Simulation summary

- CsLi6BiO6 (R-3m): MACE-MPA-0 (machine-learned potential) lowest optical-branch frequency at the BZ center (negative for an imaginary mode) 80.39 cm-1